compound & symmetry & case & method & remark & result \\
\hline
CGaNbTi & P-6m2 & neutral C interstitial, 32-atom simulation cell & optB88-vdW & - & DOS within ~0.4 eV of E$_{F}$ 0.344 states/eV per atom \\
Al$_{3}$HfNi$_{12}$ & P4/mmm & - & DFT-PBEsol & - & DOS within ~0.4 eV of E$_{F}$ 0.898 states/eV per atom; degree of spin polarisation around E$_{F}$ -18.69 %; max. atomic spin moment m$_{s}$ 0.245 Bohr magnetons \\
Ni$_{3}$Si$_{4}$Ti & Pmc2$_{1}$ & Sb-on-Si substitution (site 3 of 4), 6.25% Sb-doped & TM & - & DOS within ~0.4 eV of E$_{F}$ 0.441 states/eV per atom \\
Ge$_{3}$Y$_{5}$ & P6$_{3}$/mcm & Zr-on-Y substitution (8-fold site), site fraction 1/20 & DFT-PBEsol & - & DOS within ~0.4 eV of E$_{F}$ 0.692 states/eV per atom \\
Y8GaAl2 & P-1 & - & rev-vdW-DF2 & - & DOS within ~0.4 eV of E$_{F}$ 1.083 states/eV per atom \\
FeRe & Pmma & - & DFT-HSE06 & - & DOS within ~0.4 eV of E$_{F}$ 0.672 states/eV per atom \\
phi-AgIn$_{2}$ & I4/mcm & - & DFT (LDA) & doubtful & DOS within ~0.4 eV of E$_{F}$ 0.344 states/eV per atom \\
SrZn2In & R3m & neutral B interstitial, 32-atom cell & DFT-r2SCAN & - & DOS within ~0.4 eV of E$_{F}$ 0.436 states/eV per atom \\
Mo$_{2}$Ta$_{3}$ & I4/mmm & neutral H interstitial, 25-atom simulation cell & OFR2 & - & DOS within ~0.4 eV of E$_{F}$ 0.809 states/eV per atom \\
D019 InTi$_{3}$ & - & - & WC & - & DOS within ~0.4 eV of E$_{F}$ 1.298 states/eV per atom \\
C$_{4}$Hf$_{2}$TaV & R-3m & Nb-on-Hf substitution, site fraction 1/8 & HSE12 & - & DOS within ~0.4 eV of E$_{F}$ 0.250 states/eV per atom \\
Mo$_{2}$SeTe$_{3}$ & - & isolated sheet & DFT-r2SCAN & - & DOS within ~0.4 eV of E$_{F}$ 0.245 states/eV per atom \\